Q: What does DFT-HSE06 give for a C dangling bond (backed by three Si) with added F near the interface of SiO2 on the polar faces of 4H-SiC (0.9 Å into the 4H-SiC from interface 2, the C face, (000-1), of 4H-SiC against SiO2) (remark: one site in one model; the site was built around H, so may be tight; a lower structure may be missing; not checked against measurements)?
A: The binding energy (positive if bound) relative to interstitial F 7.3 Å into the 4H-SiC (Fermi level at the VBM of 4H-SiC) is 3.11 eV, the binding energy (positive if bound) relative to interstitial F 7.3 Å into the 4H-SiC (Fermi level at mid-gap of 4H-SiC) is 3.74 eV and the binding energy (positive if bound) relative to interstitial F 7.3 Å into the 4H-SiC (Fermi level at the CBM of 4H-SiC) is 0.90 eV.